Calculated properties

Task: estimate the ωB97M-V/SMD//B3LYP-D4 with 12 explicit outer waters result for [HfCl3(H2O)5]⁺(aq) (dodecahedral, S = 0).
Answer: total intrinsic atomic orbital charge on the outer waters 0.60 e

Q: What does RPBE//r2SCAN+rVV10 give for the removal of one surface atom as SiBr3(g) on initially unpassivated, dimerized silicon (100) in the buckled p(2×2) structure, after adsorbing 10.2 bromine atoms per nm² (1.18 nm² supercell) (remark: not checked against measurements; a rebuilt layer, which a real surface needn't reach; an upper bound)?
A: The removal energy (at the easiest site found, with any ligands taken from the surface) is 1.08 eV.

Task: estimate the r2SCAN+rVV10 result for H2O adsorbed on a full inhibitor layer of chlorotrimethylsilane (bound by SiMe3Cl → SiC3H9* + Cl*; 2.0 per nm²) on bare W(110) (1.48 nm² cell) (remark: includes a rearrangement of the surface).
Answer: shortest distance from the molecule's O to the surface's W 2.30 Å, shortest distance from the molecule's H to the surface's Cl 2.07 Å and net Bader charge of the adsorbed molecule -0.02 e

Q: What does r2SCAN+rVV10//rev-vdW-DF2 give for Si-terminated Mo3Si(110) with an adlayer of CHC (supercell area of 1.35 nm²) (remark: not checked against measurements; the surface itself rearranges; at best metastable in rev-vdW-DF2; a forced packing, past saturation)?
A: The mean formation energy per adsorbate (12.6 per nm², against CH4(g) and H2(g)) is 3.99 eV and the mean formation energy per adsorbate (13.3 per nm², against CH4(g) and H2(g)) is 4.51 eV.

Q: What does optB88-vdW//r2SCAN+rVV10 give for bis(ethylcyclopentadienyl)ruthenium adsorbed on a full inhibitor layer of acetylacetone (enol) (bound by Hacac + OH* → C5H7O2* + H2O; 3.0 per nm²) on hydroxylated monoclinic ZrO2(-111), with 4.5 bridging OH per nm² (1.33 nm² cell) (remark: not checked against measurements)?
A: The molecular adsorption energy (negative if bound) is -0.88 eV.

Q: What does r2SCAN-D4/SMD//B3LYP-D4 with no outer waters give for the aqueous conversion of [SrF(OH)(H2O)6] (distorted dodecahedral, singlet) to [SrF(OH)(H2O)4] (trigonal prismatic, singlet) (reaction balanced with liquid water) (remark: not checked against measurements)?
A: The standard Gibbs energy change at 25 °C is 13.8 kJ/mol.

Q: What does r2SCAN+rVV10 give for the etch step ClF3(g) → Cl (on 3 Ir) + 3 F (each on 1 Ir) (ClF3 breaking its Cl-F bond) on clean (111) surface of iridium (1.02 nm² supercell) (remark: not checked against measurements)?
A: The reaction energy (from the separated reactants to the product) is -7.31 eV.

Q: What does rev-vdW-DF2 give for the ligand dissociation step Al(CH3CH(CH2)CH3)F_ads → AlF_ads + CH3CH(CH2)CH3_ads on the Al-terminated RuAl(100) slab (remark: this method puts whole depositions too far uphill)?
A: The reaction energy (each species adsorbed separately) is 0.35 eV.

Q: What does rev-vdW-DF2 give for Hf(CH2)(CH3) on Hf/N-terminated HfN(100) (remark: this method missed its lab check)?
A: The formation energy (against Hf(s), CH4(g) and H2(g)) is 1.14 eV.

Task: estimate the r2SCAN+rVV10 with PBEsol's Born charges and ε∞ result for perovskite SrTiO3 with 1 Zn for Ti and 2 Ta for Ti in 8 formula units (lowest arrangement found, stress-free, space group P1, pseudocubic axes a ≤ b ≤ c, single domain at 0 K and fixed strain) (remark: this method missed its lab check; a very soft mode makes the permittivity uncertain along one axis; the cell is polar, so this may be a frozen ferroelectric's response; its symmetry isn't settled; omits the quantum motion that keeps real SrTiO3 non-polar).
Answer: mean static permittivity 143, static permittivity along a 181, static permittivity along b 188 and static permittivity along c 61.5

Q: What does rev-vdW-DF2 give for the reaction cyclo[CH2CH2CHCHCH]* → CpH* + H* on Al/Sc-terminated Al3Sc(111) (remark: this method missed its lab check)?
A: The activation barrier from the adsorbed reactant is 0.38 eV.

Task: estimate the r2SCAN+rVV10 result for the enol form of acetylacetone adsorbed on the clean InP(110) surface (molecular adsorption, coverage 0.68 nm⁻²).
Answer: net Bader charge on the adsorbate -0.02 e and vacuum level shift on adsorption -0.98 eV

Q: What does transition-state theory on rev-vdW-DF2//r2SCAN+rVV10 give for the reaction MoCp2H2 → MoH(C5H5)2* + H* (MoCp2H2 = bis(cyclopentadienyl)dihydridomolybdenum) on amorphous TiO2 with 4.1 OH per nm² (1.46 nm² cell, gas at 10 Pa) (remark: this method missed its lab check on sticking probabilities; one patch of a glass that a learned potential made; the product can fall back, so it assumes a further step that takes 1 s; with estimated vibrations)?
A: The log10 of the net rate per site in s⁻¹, ignoring competing reactions (150 °C) is -16.2, the log10 of the net rate per site in s⁻¹, ignoring competing reactions (250 °C) is -15.3, the log10 of the net rate per site in s⁻¹, ignoring competing reactions (350 °C) is -14.9 and the log10 of the net rate per site in s⁻¹, ignoring competing reactions (450 °C) is -14.5.

Q: What does ωB97M-V//ωB97X-D3(BJ) give for the Cl⁻ + GaHF dissociation channel of isolated GaHFCl⁻ (remark: not checked against measurements)?
A: The dissociation energy at 0 K is 1.87 eV.

Q: What does r2SCAN meta-GGA give for interstitial Ni in Ta2C (P-3m1) (remark: not checked against measurements)?
A: The solution energy (against bulk Ni) is 3.65 eV.

Q: What does rev-vdW-DF2 give for SiI2 adsorbed on Si-terminated PtSi(011) (axes b < a < c)?
A: The zero-point energy change on adsorption is 0.03 eV, the net Bader charge on the adsorbate is 0.12 e, the work function change on adsorption (one adsorbate per 1.58 nm²) is 0.16 eV and the highest harmonic wavenumber of the adsorbate is 330 cm-1.

Task: estimate the rev-vdW-DF2 result for the reaction 2 Ni(CH2CHCH2)Cp(g) + 1/2 Si2Cl6(g) + 11/10 H2(g) → Ni2Si(s) + 16/5 CpH(g) + 3 HCl(g) (remark: this method missed its lab check, putting depositions too far uphill).
Answer: electronic reaction energy 0.13 eV, reaction free energy with each gas at 1 bar (200 °C) -1.78 eV, reaction free energy with each gas at 1 bar (300 °C) -2.14 eV and reaction free energy with each gas at 1 bar (400 °C) -2.50 eV

Q: What does B2GP-PLYP-D3(BJ)//ωB97X-D3(BJ) give for the gas-phase dissociative electron attachment e⁻ + Ru(Me-amd)2(CO) → Ru(Me-amd)(CO) + Me-amd⁻ (Me-amd: N,N'-dimethylacetamidinato) (remark: not checked against measurements)?
A: The thermochemical threshold energy at 0 K is 2.07 eV.

Task: estimate the HSE06 on r2SCAN geometries result for an O atom (bonded to 3 In and 1 Zn; 3.30 Å from the defect) at an O vacancy (charge 0; the missing O was bonded to 3 In; nearest metals In at 1.5 Å, In at 1.9 Å, In at 2.6 Å, In at 3.0 Å and In at 3.5 Å) in non-crystalline In–Ga–Zn oxide with [In]:[Ga]:[Zn] = 10:1:1 (remark: such values missed their lab check; a learned potential made the glass).
Answer: quadrupole coupling C_Q of ¹⁷O -2.83 MHz

Q: What does r2SCAN with semicore states give for an O atom (bonded to 1 In, 1 Ga and 2 Zn at 1.88 to 2.23 Å) in amorphous InGaZnO4 (a-InGaZnO4) (no defects, quench #3) (remark: such values missed their lab check; a learned potential made the glass)?
A: The quadrupole coupling C_Q of ¹⁷O is -2.96 MHz.

Task: estimate the r2SCAN with HSE06 band edges + a hydrogenic model with r2SCAN's band mass result for phosphorus on the indium site in bixbyite indium(III) oxide (Ia-3, cubic) (substituting at Wyckoff site 24d with 6 O around it at a mean 2.19 Å, best-case growth environment for doping, P and In chemical potentials -1.35 and -0.02 eV versus their elemental reservoirs) (remark: not checked against measurements).
Answer: formation energy with Fermi level at valence band top (charge +1) -1.06 eV and formation energy with Fermi level at valence band top (charge 0) 1.52 eV

Task: estimate the HSE06 (relaxed in HSE06) result for one added water molecule (whole or as two hydroxyls) in amorphous In-Ga oxide (In:Ga = 1:2) (at a site beside a void where it rests at charge 0 as two hydroxyls, with O bonded to Ga at 1.85 Å, Ga at 2.02 Å, and O bonded to Ga at 1.84 Å, Ga at 1.87 Å) (remark: a learned potential made the glass; not checked against measurements, and a related check on crystals missed; one site in one model).
Answer: energy as two hydroxyls less that as the whole molecule -1.38 eV

Q: What does ωB97M-V//ωB97X-D3(BJ) give for gaseous Ta(iPr)F4 (name: tetrafluoro(isopropyl)tantalum)?
A: The change in the cation's energy on relaxing from the neutral's geometry is -1.41 eV and the change in the anion's energy on relaxing from the neutral's geometry is -0.59 eV.

Task: estimate the rev-vdW-DF2//r2SCAN+rVV10 result for the reaction Ru(EtCp)2 → C14H17Ru* + H* (by C-H scission; Ru(EtCp)2 = bis(ethylcyclopentadienyl)ruthenium) at a full inhibitor layer of ethanethiol (bound by EtSH → C2H5S* + ½ H2; 6.3 per nm²) on clean ruthenium (0001) surface (surface cell area 1.57 nm²) (remark: not checked against measurements).
Answer: reaction energy (from the separated reactants to the adsorbed products) 1.95 eV